Calculated properties

We ran r2SCAN meta-GGA on Pb substituting for Ti (site 2 of 4) in Ti4Cr3N7 (I4mm) (25% Pb) (remark: not the ground state) and found that its density of electronic states g(E) within roughly 0.4 eV on either side of the Fermi level is 0.260 states/eV per atom, its spin polarisation of the electronic states near the Fermi level is 2.98 %, its total spin moment per cell is 8.004 μ_B and its maximum spin magnetic moment on a single atom is 2.723 μ_B.